{"compound": "Al2O3 on As-terminated In0.5Ga0.5As(001)", "system": "interstitial H (charge +1; 9.0 Å into the In0.5Ga0.5As from the interface; nearest its centre are H at 0.0 Å, As at 1.5 Å and In at 2.1 Å) in a stack", "method": "PBEsol on HSE06 geometries", "remark": "atoms' shifts narrowly missed their lab check; one small model of the interface; the alloy is an ordered stand-in", "initial-state As 3d binding energy shift due to the defect, for a single atom 4.2 Å from the defect centre [eV]": 0.18, "initial-state In 3d binding energy shift due to the defect, for a single atom 4.4 Å from the defect centre [eV]": 0.20, "initial-state As 3d binding energy shift due to the defect, for a single atom 4.4 Å from the defect centre [eV]": 0.18, "initial-state In 3d binding energy shift due to the defect, for a single atom 4.7 Å from the defect centre [eV]": 0.21}